Simulation summary

Compound	Space group	Case	Theory	Density of states at the Fermi energy [states/eV per atom]	avg. Fermi velocity v_F [10⁵ m/s]	Energy relative to the unstrained structure [meV/atom]	Uniaxial stress (+ tensile, − compressive) [GPa]
Zr₂CN	#123	uniaxial [100] strain of +2.25%	DFT (r2SCAN)	0.235	8.350	8.064	9.133